DFT results

r2SCAN predicts that Mg₂Pt₃Ge₂ in R3m has a NN Mg–Pt separation of 2.59 Å and a NN Pt–Ge separation of 2.62 Å.
r2SCAN gives AcGeF₇ in P2₁/m a NN Ge–F separation of 1.79 Å and a NN Ac–F separation of 2.47 Å.
r2SCAN predicts that Pt5SnGe in P4/mmm has a NN Pt–Ge separation of 2.52 Å and a NN Pt–Sn separation of 2.84 Å.
r2SCAN+rVV10 predicts that ScInPo₂ in R-3m has a NN Sc–Po separation of 3.03 Å and a NN In–Po separation of 3.38 Å.
r2SCAN predicts that NbNi₉Ga₂ in P4/mmm has a NN Ni–Ga separation of 2.48 Å, a nearest-neighbour Ni–Ni distance of 2.49 Å and a NN Nb–Ni separation of 2.54 Å.
r2SCAN+rVV10 gives Ag₂InSnTe₄ in I-42m a NN Ag–Te separation of 2.77 Å, a NN In–Te separation of 2.81 Å and a NN Sn–Te separation of 2.92 Å.
r2SCAN predicts that Nb₂ZnAl₃ in P6₃/mmc has a nearest-neighbour Al–Al distance of 2.50 Å, a NN Zn–Al separation of 2.54 Å and a NN Nb–Al separation of 2.94 Å.
r2SCAN gives Zr2Rh5Si in Pbam a NN Rh–Si separation of 2.50 Å and a NN Zr–Rh separation of 2.68 Å.
r2SCAN+U+rVV10 gives C₄H₁₄Br₂N₂NiO₆ in P2₁/c a NN H–O separation of 0.97 Å, a NN N–H separation of 1.03 Å, a NN H–C separation of 1.09 Å, a NN C–O separation of 1.25 Å, a NN Ni–O separation of 2.05 Å and a NN H–Br separation of 2.33 Å.
r2SCAN gives Hf3CoRh2 in P4/mmm a NN Hf–Co separation of 2.77 Å and a NN Hf–Rh separation of 2.79 Å.
r2SCAN predicts that Hg₂Zn₂O₂(SeO₄)₂·H₂O in Pbcm has a NN H–O separation of 0.99 Å, a NN Se–O separation of 1.64 Å, a NN Zn–O separation of 2.02 Å and a NN Hg–O separation of 2.04 Å.
r2SCAN+rVV10 gives Rb₃KTl₂I₆ in C2/m a NN K–I separation of 3.51 Å, a NN Tl–I separation of 3.51 Å and a NN Rb–I separation of 3.62 Å.